Calculations on interstitial Fe in 3C-SiC in F-43m (with the pure elements as reservoirs) with r2SCAN with HSE06 band edges (remark: a lower state may be missing; not checked against measurements) yield a formation energy with Fermi level in mid gap of 4.70 eV and a most stable charge with Fermi level in mid gap of 2 e.
Calculations on H at an interstitial site next to H at an interstitial site in 2H-AlN (ground-state configuration in each charge state) with DFT-r2SCAN (remark: the pair may not be bound; not checked against measurements) yield a relaxation volume (charge -2, Fermi level at the valence band top) of 8.1 Å³, a relaxation volume (charge -2, Fermi level at the conduction band bottom) of -5.4 Å³, a slope of the formation energy with tensile biaxial strain in the (001) plane (charge -2, Fermi level at the valence band top) of -278 meV/% and a slope of the formation energy with tensile strain under uniaxial stress along [100] (charge -2, Fermi level at the valence band top) of -99 meV/%.
With rev-vdW-DF2 on r2SCAN+rVV10 geometries, we obtain for one Xe atom in amorphous SiOCN with 11 at.% H (Si40O40N18C10H14 model) (at the bottleneck window of one cell, a ring made up of 8 Si, 1 C, 2 N and 5 O, centered 2.14 Å from the nearest atom of the guest-free glass, shortest contact r(Xe···H) = 2.49 Å) (remark: not checked against measurements; the glass is a bond-switching model) a barrier to permeation (highest point of the easiest path through the glass, relative to the free gas) of 1.55 eV and a barrier to diffusion (highest point of the easiest path through the glass, relative to the lowest site) of 1.69 eV.
Calculations on MoF6* dissociation to MoF5* + F* on Si/Mo(110) with 10.7 Si atoms/nm² (A = 1.12 nm²) with harmonic transition-state theory on r2SCAN+rVV10//rev-vdW-DF2 (remark: the same calculation in rev-vdW-DF2 missed its lab check on clean surfaces' barriers; the surface itself rearranges; only an estimate, as no saddle converged; may be too fast, as any rise to the separated fragments isn't counted; further bonds break past the saddle) yield a log10 of the forward rate constant in s⁻¹ (200 °C) of 11.7, a log10 of the forward rate constant in s⁻¹ (300 °C) of 11.9, a log10 of the forward rate constant in s⁻¹ (400 °C) of 12.0 and a log10 of the reaction probability per collision from the gas (300 °C) of 0.0.
With harmonic transition-state theory on RPBE//rev-vdW-DF2, we obtain for the reaction Rh(cod)(Cp)* + O* → Rh(cyclo[CCHCHCHCH])(cod)* + OH* on Rh(211) (cod: 1,5-cyclooctadiene) a log10 of the forward rate constant in s⁻¹ (200 °C, per site at unit coverages) of 2.9, a log10 of the forward rate constant in s⁻¹ (300 °C, per site at unit coverages) of 4.8, a log10 of the forward rate constant in s⁻¹ (400 °C, per site at unit coverages) of 6.1 and a log10 of the backward rate constant in s⁻¹ (300 °C, per site at unit coverages) of -9.5.
Calculations on Al diffusion by exchange with a vacancy in NZr in Fm-3m (N-site substitutional–vacancy pair, vacancy also on the N site) with DFT-r2SCAN (remark: not checked against measurements; activation energies built on it missed their lab check) yield a migration barrier (in all three dimensions) of 2.56 eV and a top of the highest hop in which the guest moves (above the lowest guest-vacancy pair) of 2.53 eV.
With optB88-vdW//rev-vdW-DF2, we obtain for atomic H adsorbed on Al-terminated RuAl(100) precovered with 7.4 Al per nm² (A = 1.07 nm²) (remark: the same calculation in rev-vdW-DF2 missed its lab check on clean surfaces) a formation energy (against H2(g)) of -0.01 eV and a change in adsorption energy from the clean surface (positive if weaker) of 0.24 eV.
With PBE0-D3(BJ) on r2SCAN+rVV10 geometries, we obtain for one H2O molecule in amorphous SiC:H with a hydrogen content of 42 at.% (simulation cell Si40C44H60) (remark: not checked against measurements; the glass is a bond-switching model; in some cells a lower path may be missing, or what the saddle joins is unconfirmed, or the barrier is only a lower bound for its path) a barrier to permeation (highest point of the easiest path through the glass, relative to the free gas, median over 5 cells) of 0.96 eV and a barrier to diffusion (highest point of the easiest path through the glass, relative to the lowest site, median over 5 cells) of 1.40 eV.